formula; symmetry; system; theory; remark; result
LiNiP2O7; C2; -; PBEsol; -; "electronic DOS in a window of about ±0.4 eV centered on the Fermi energy 0.249 states/eV per atom; spin polarization around the Fermi energy 45.64 %; highest spin moment of any atom 0.823 μ_B"
LiCoF4; P21/c; neutral V_F (3-fold site), 36-atom cell; PBE; "not the ground state; doubtful"; net magnetic moment of the simulation cell (spin only) 19 μ_B
GaAl2As2P(010); Cm; 8.0 Å film; AM05; -; VBM depth below vacuum 5.29 eV
Bi2Sb2SeTe2S3; -; sheet; r²SCAN; -; electron affinity (EA) 4.86 eV